Calculated properties

Task: estimate the rVV10 result for C5H4F2OS2 in C2/c (remark: doubtful).
Answer: electron band mass 2.09 mₑ

Task: estimate the TM result for SnCd3S4 in Pm.
Answer: electron band mass 0.53 mₑ

Task: estimate the HSE06 result for BiScS3 in R3c, #161 (remark: doubtful).
Answer: electron band mass 0.70 mₑ

Task: estimate the HSE06+D3 result for C34H16 in P21/c, #14 (-2.25% (001) biaxial strain).
Answer: electron band mass 1.16 mₑ